DFT results

formula; space group; system; method; remark; result; measured
BaTaRhO6; P312; -; r²SCAN; -; lowest optical phonon at the zone centre (negative if imaginary) 64.66 cm⁻¹; -
SnPb4S2Te3; I4mm; -; r²SCAN; doubtful: the gap is so narrow that the bands may be inverted; mean electron mass 0.31 electron masses; -
Zr3AlSe; Cmcm; on the lattice of Zr3AlS; r²SCAN; -; "mean distance to the nearest neighbour 2.596 Å; mean distance from the Se site to its 6 nearest neighbours 2.575 Å"; -
HgTa2O6; P42/mnm; -1.5% biaxial strain in the (001) plane; HSE; -; volume 12.5 Å³ per atom; -
MgTa2S4; Imm2; -; SevenNet-0 (machine-learned potential); -; volume 18.5 Å³ per atom; -
Nb11W; Immm; -; r²SCAN; -; density of states within about 0.4 eV of the Fermi level 1.273 states/eV per atom; -
PtSbSe; Pmn21; -; HSEsol; -; density of states within about 0.2 eV of the Fermi level 0.409 states/eV per atom; -
Ba3Cr2O8; R-3m; +0.75% biaxial strain in the (10-10) plane; MS-PBEl; doubtful: the cell's symmetry or starting geometry may have kept it from a lower structure; "density of states within about 0.4 eV of the Fermi level 0.398 states/eV per atom; spin polarisation near the Fermi level 100 %; largest spin moment on one atom 0.943 μB"; -
SnPbGe3Si; Cc; -; SevenNet-0 (machine-learned potential); -; "transverse speed of sound in a polycrystal 1.485 km/s; elastic Debye temperature 163.8 K"; -
SrHOF; P63mc; +4.5% shear strain between [1-100] and [11-20]; r²SCAN; -; mean electron mass 0.50 electron masses; -
Ti7Mn2; C2/m; +1.6% biaxial strain in the (001) plane; OFR2; -; "density of states within about 0.2 eV of the Fermi level 0.976 states/eV per atom; energy relative to the unstrained cell 6.167 meV/atom; mean in-plane stress, positive in tension 4.100 GPa"; -
HfSc2Pt2Ag3; Amm2; at 5 GPa; HSE; -; theoretical band gap 0.00 eV; -
In3GaTe4; P3m1; -; r²SCAN+D4; -; energy of formation -0.43 eV per atom; -
potassium hexafluorotechnetate(IV); P-3m1; -; GGA-PBEsol; -; energy of formation -2.43 eV per atom; -
Mn2Ir; C2/m; -; r²SCAN; -; "shortest distance from Mn to its first shell of neighbours 2.348 Å; longest distance from Mn to its first shell of neighbours 2.728 Å"; -
MnRh2Ga4; P4/mmm; -; r²SCAN+SOC; -; net moment 0.00 μB per atom; -
K2HgSiSe4; I-42m; -; HLE16; -; "mean electronic relative permittivity 4.241; long-wavelength refractive index (mean over directions) 2.059"; -
ordered Ga0.625Al0.375As; R3m; +1% uniaxial strain along [11-20], other dimensions held; GGA-PBEsol; -; "hole mass (harmonic mean over directions) 0.129 m_e; energy relative to the unstrained cell 0.850 meV/atom; uniaxial stress, positive in tension 1.306 GPa"; -
Rb2MnBr4; I4/mmm; -; MACE-MPA-0 (machine-learned potential); not the ground state; volume 36.3 Å³ per atom; -
TaTiPt2; P4/mmm; -; GGA-PBEsol; -; energy of formation -0.66 eV per atom; -
Ca7Bi3O2; I4/mmm; +2.4% biaxial strain in the (001) plane; r²SCAN+D3(BJ); -; "density of states within about 0.4 eV of the Fermi level 0.417 states/eV per atom; mean in-plane stress, positive in tension 1.643 GPa"; -
strontium pyrotantalate; C2/m; -; HSE; -; theoretical smallest direct gap 6.250 eV; Sr2Ta2O7 (Cmcm): band gap 4.6 eV (powder)
FeIrAs; P-62m; -; GGA-PBEsol; -; net moment 0.74 μB per atom; -
RuNi3Al4; P4/mmm; -; rVV10; -; density of states within about 0.2 eV of the Fermi level 0.374 states/eV per atom; -